DFT results

Calculations on the nickel vanadium selenide Ni2VSe4 (space group P-42m) with r2SCAN+rVV10 yield a mean Bader charge (Ni) of 0.41 e, a mean Bader charge (V) of 1.35 e and a mean Bader charge (Se) of -0.54 e.
Calculations on Sc3Pd3Zn2 (space group P63/mcm) with DFT (r2SCAN) yield a mean Bader charge (Sc) of 1.47 e, a mean Bader charge (Pd) of -1.54 e and a mean Bader charge (Zn) of 0.12 e.
With DFT (r2SCAN), we obtain for the Zr-Ti-Nb compound ZrTi2Nb (space group P4/mmm) a mean Bader charge (Zr) of 0.22 e, a mean Bader charge (Ti) of 0.41 e and a mean Bader charge (Nb) of -1.03 e.
With DFT (r2SCAN), we obtain for Rb5RuO4F2 (space group Amm2) a mean Bader charge (Rb) of 0.86 e, a mean Bader charge (Ru) of 1.81 e, a mean Bader charge (O) of -1.09 e and a mean Bader charge (F) of -0.88 e.